First-principles data

r2SCAN gives the substitutional-interstitial Ti-N pair (Ti on the Cu site) in Cu in Fm-3m, #225 (cell with 108 lattice sites, defect–defect distance 1.83 Å, 4 bridging host atoms, N 5-fold coordinated to Cu) a shortest N-Cu distance of 1.94 Å.